DFT results

rutile SnO2 (P42/mnm), (100) surface, 11.9 Å film by DFT-LDA => electron affinity (EA) 6.88 eV; vs experiment: SnO2 (P42/mnm): electron affinity 4.9 eV